AlB2-type chromium diboride, +1.5% (0001) biaxial strain by PBEsol → lowest optical phonon frequency at Γ (imaginary shown as negative) 429.3 cm^-1
monoclinic Si2Ge3C (Cm) by SevenNet-0 (machine-learned potential) (remark: doubtful: it relaxed to a cell whose proportions differ from the given one's by over 8%) → lowest optical phonon frequency at Γ (imaginary shown as negative) 77.71 cm^-1
C3H5AuIN (P21/m) by rVV10 → lowest optical phonon frequency at Γ (imaginary shown as negative) 17.26 cm^-1
monoclinic RhTi5 (C2/m) by MACE-MPA-0 (machine-learned potential) → lowest optical phonon frequency at Γ (imaginary shown as negative) 95.54 cm^-1
rhombohedral AlCr2LaO6 (R3) by HSEsol (remark: not the ground state) → lowest optical phonon frequency at Γ (imaginary shown as negative) 119.9 cm^-1
tetragonal SnCuPd2 (P4/mmm) by SevenNet-l3i5 (machine-learned potential) → lowest optical phonon frequency at Γ (imaginary shown as negative) 72.43 cm^-1
monoclinic In3Ag2Au4 (C2/m) by PBEsol → lowest optical phonon frequency at Γ (imaginary shown as negative) 33.02 cm^-1
GeSi5 (P-3m1), +2% uniaxial strain along [0001] by PBEsol → lowest optical phonon frequency at Γ (imaginary shown as negative) 54.93 cm^-1
monoclinic TaOBr2I (C2/m) by MACE-MPA-0+D3(BJ) (machine-learned potential) → lowest optical phonon frequency at Γ (imaginary shown as negative) 32.12 cm^-1
orthorhombic AgNaO2 (Pmmm) by MACE-MPA-0 (machine-learned potential) → lowest optical phonon frequency at Γ (imaginary shown as negative) 54.82 cm^-1
cubic Ag3LaO4 (Pm-3n) by HSE06 → lowest optical phonon frequency at Γ (imaginary shown as negative) -88.46 cm^-1
monoclinic W2Ge3 (C2/m) by PET-OMAD-S (machine-learned potential) → lowest optical phonon frequency at Γ (imaginary shown as negative) 67.17 cm^-1
monoclinic C8H4N2S2 (P21/c), external pressure of 4 GPa by rVV10 → lowest optical phonon frequency at Γ (imaginary shown as negative) 50.27 cm^-1
trigonal In6Te2Se3S (P3m1) by r²SCAN+D3(BJ) → lowest optical phonon frequency at Γ (imaginary shown as negative) 14.36 cm^-1
Sc2Ti2WAl3 (I-4m2) by PET-OMat-S (machine-learned potential) → lowest optical phonon frequency at Γ (imaginary shown as negative) 102.8 cm^-1
trigonal CrTa2Ge3C6 (P3m1) by MACE-MPA-0 (machine-learned potential) → lowest optical phonon frequency at Γ (imaginary shown as negative) 42.88 cm^-1
orthorhombic CoFe3 (Immm) by MACE-MPA-0 (machine-learned potential) → lowest optical phonon frequency at Γ (imaginary shown as negative) 172.3 cm^-1
rhombohedral GaCr2VO6 (R3) by CHGNet 0.3.0 (machine-learned potential) (remark: not the ground state) → lowest optical phonon frequency at Γ (imaginary shown as negative) 147.0 cm^-1
trigonal Hg5MgSe2Te4 (P3m1) by PET-OMat-S (machine-learned potential) → lowest optical phonon frequency at Γ (imaginary shown as negative) 14.80 cm^-1
monoclinic TiMnScSi2 (C2/m) by PET-OMat-S (machine-learned potential) → lowest optical phonon frequency at Γ (imaginary shown as negative) 117.6 cm^-1
cubic RuTiSr2O6 (Fm-3m) by PET-OMat-S (machine-learned potential) → lowest optical phonon frequency at Γ (imaginary shown as negative) -37.48 cm^-1
rhombohedral Sn3In2Cu3 (R-3m) by MACE-MPA-0 (machine-learned potential) → lowest optical phonon frequency at Γ (imaginary shown as negative) -69.99 cm^-1
PInO3 (Pnma) by PBEsol → lowest optical phonon frequency at Γ (imaginary shown as negative) 65.42 cm^-1
orthorhombic HfAu2BaSe4 (I222) by r²SCAN → lowest optical phonon frequency at Γ (imaginary shown as negative) 28.55 cm^-1
monoclinic Pt4CoNi3 (C2/m) by PET-OMat-S (machine-learned potential) → lowest optical phonon frequency at Γ (imaginary shown as negative) 83.45 cm^-1
monoclinic ordered BaN3I0.5Br0.5 (Pm) by PET-MAD-S 1.6 (machine-learned potential) → lowest optical phonon frequency at Γ (imaginary shown as negative) 50.83 cm^-1
rhombohedral ordered ZnS0.5Se0.25Te0.25 (R3m) by PET-OMat-S (machine-learned potential) → lowest optical phonon frequency at Γ (imaginary shown as negative) -58.83 cm^-1
rhombohedral Ag3Pt2 (R-3m) by SevenNet-l3i5 (machine-learned potential) → lowest optical phonon frequency at Γ (imaginary shown as negative) 32.22 cm^-1
Ta3Co2Cu3 (P-62m) by EAM (force field) → lowest optical phonon frequency at Γ (imaginary shown as negative) 88.31 cm^-1
hexagonal CuLaGe (P-6m2), +1.5% biaxial strain in (0001), no Poisson relaxation by WC → lowest optical phonon frequency at Γ (imaginary shown as negative) 84.82 cm^-1
rhombohedral MoAl3C4 (R-3m) by PET-MAD-S 1.6 (machine-learned potential) → lowest optical phonon frequency at Γ (imaginary shown as negative) -116.2 cm^-1
L21 AlFe2V, +1% (001) biaxial strain by PET-OMat-S (machine-learned potential) → lowest optical phonon frequency at Γ (imaginary shown as negative) 224.8 cm^-1